Calculated properties

CdP2H [P2/c] / r2SCAN / ion-clamped dielectric constant (r²SCAN) 7.42
NbO(AsO4) [Pnma] / r2SCAN / ion-clamped dielectric constant (r²SCAN) 3.91
ZnTiSiO5 [Cc] / r2SCAN / ion-clamped dielectric constant (r²SCAN) 4.76
CsGaS2-mC16 / r2SCAN / ion-clamped dielectric constant (r²SCAN) 3.45
LiPtRhO4 [Imma] / r2SCAN / ion-clamped dielectric constant (r²SCAN) 6.13
La3BiO4Se3 [Amm2] / r2SCAN / ion-clamped dielectric constant (r²SCAN) 7.77
TiSi2O6 [C2/c] / r2SCAN / ion-clamped dielectric constant (r²SCAN) 3.38
Si39C41 [I-4m2] / r2SCAN / ion-clamped dielectric constant (r²SCAN) 6.55
YCuSe2 [P3m1] / r2SCAN / ion-clamped dielectric constant (r²SCAN) 8.57
HgZnSn2P4 [I-42m] / r2SCAN / ion-clamped dielectric constant (r²SCAN) 12.70
AsSe2 [C2/m] / r2SCAN / ion-clamped dielectric constant (r²SCAN) 9.61
SbSe2 [C2/m] / r2SCAN / ion-clamped dielectric constant (r²SCAN) 10.99